{"formula": "MgTaNi2", "sg": "P4/mmm", "case": "Zr on the Ta site (Zr(Ta)), 1 out of 8", "xc": "r²SCAN", "lattice constant a [Å]": 3.091, "lattice constant c [Å]": 6.253, "mean distance from the doped site to its 8 nearest neighbours [Å]": 2.630, "change in volume per atom [%]": 0.899}